DFT results

Compound, Case, Method, Remark, Result
antiparallel bilayer of GaS sliding from AbbA BaaB to AbbA CbbC stacking, "stacking order: bottom → top, anions: uppercase", r2SCAN+rVV10, not checked against measurements; the shear stress is rough, peak interlayer shear stress (out of AbbA BaaB stacking) 311 MPa
bilayer of α-In2Se3-type Ga2Se3 (fourfold side down) sliding from AbBcA BaAcB to AbBcA CbBaC stacking, "stacking order: bottom → top, anions: uppercase", r2SCAN+rVV10, not checked against measurements; the shear stress is rough, peak interlayer shear stress (out of AbBcA BaAcB stacking) 296 MPa
a bilayer of GaSe-type Ga2SSe (Se-Ga-Ga-S from the bottom) on H-MoTe2 sliding from AbA BaaB to AbA CbbC stacking, "sites lettered from the bottom, anions in capitals, strained to a common lattice", r2SCAN+rVV10, not checked against measurements; the shear stress is rough, peak interlayer shear stress (out of AbA BaaB stacking) 394 MPa
bilayer of H-WSTe (S-W-Te from the bottom) on WSe2 sliding from AbA BaB to AbA CbC stacking, "stacking sequence read from the bottom up, capital letters denote anions, lattice-matched by strain", DFT (LDA), not checked against measurements, maximum interlayer shear stress for sliding out of AbA BaB stacking 628 MPa
bilayer of WSSe (S-W-Se from the bottom) on WSe2 sliding from AbA BcB to AbA CaC stacking, "stacking sequence read from the bottom up, capital letters denote anions, lattice-matched by strain", DFT (LDA), not checked against measurements, peak interlayer shear stress (out of AbA BcB stacking) 702 MPa
bilayer of H-MoSTe (S-Mo-Te from the bottom) on MoSe2 sliding from AbA BaB to AbA CbC stacking, "stacking sequence read from the bottom up, capital letters denote anions, lattice-matched by strain", DFT (LDA), not checked against measurements, maximum interlayer shear stress for sliding out of AbA BaB stacking 597 MPa
"CdBr₂-on-InSe bilayer (parallel, AbbA BcA → AbbA CaB sliding)", "stacking sequence read from the bottom up, capital letters denote anions, lattice-matched by strain", DFT (LDA), not checked against measurements, peak interlayer shear stress (out of AbbA BcA stacking) 259 MPa
antiparallel bilayer of PtSe2 on GaSe sliding from AbbA BaC to AbbA CbA stacking, "stacking sequence read from the bottom up, capital letters denote anions, lattice-matched by strain", DFT (LDA), not checked against measurements, peak interlayer shear stress (out of AbbA CbA stacking) 565 MPa
antiparallel bilayer of GaSe-type AlS on H-MoTe2 sliding from AbA BaaB to AbA CbbC stacking, "stacking sequence read from the bottom up, capital letters denote anions, lattice-matched by strain", DFT (LDA), not checked against measurements, peak interlayer shear stress (out of AbA BaaB stacking) 479 MPa
a parallel bilayer of WS2 sliding from AbA BcB to AbA CaC stacking, "at +2% biaxial strain, sites lettered from the bottom, anions in capitals", r2SCAN+rVV10, not checked against measurements, maximum shear stress along the interlayer sliding path 445 MPa; C11 component of the monolayer's 2D stiffness tensor 138.0 N/m; C12 component of the monolayer's 2D stiffness tensor 31.2 N/m
antiparallel bilayer of SnSe2 on GaSe sliding from AbbA BaC to AbbA CbA stacking, "stacking sequence read from the bottom up, capital letters denote anions, lattice-matched by strain", DFT (LDA), not checked against measurements, peak interlayer shear stress (out of AbbA CbA stacking) 424 MPa
bilayer of MoSSe (Se-Mo-S from the bottom) on MoSe2 sliding from AbA BcB to AbA CaC stacking, "stacking sequence read from the bottom up, capital letters denote anions, lattice-matched by strain", DFT (LDA), not checked against measurements, maximum interlayer shear stress for sliding out of AbA CaC stacking 601 MPa
antiparallel bilayer HfS₂ sliding from AbC AcB to AbC BaC stacking, "+2% in-plane biaxial strain, sites labeled bottom to top, uppercase for anions and lowercase for cations", r2SCAN+rVV10, not checked against measurements, maximum shear stress along the interlayer sliding path 247 MPa; C11 component of the monolayer's 2D stiffness tensor 80.5 N/m; C12 component of the monolayer's 2D stiffness tensor 11.4 N/m
bilayer of H-WSTe (S-W-Te from the bottom) on MoSe2 sliding from AbA BaB to AbA CbC stacking, "stacking sequence read from the bottom up, capital letters denote anions, lattice-matched by strain", DFT (LDA), not checked against measurements, maximum interlayer shear stress for sliding out of AbA BaB stacking 607 MPa
an antiparallel bilayer of PtS2 sliding from AbC AcB to AbC BaC stacking, "at +2% biaxial strain, sites lettered from the bottom, anions in capitals", r2SCAN+rVV10, not checked against measurements, maximum shear stress along the interlayer sliding path 547 MPa; C11 component of the monolayer's 2D stiffness tensor 90.8 N/m; C12 component of the monolayer's 2D stiffness tensor 20.3 N/m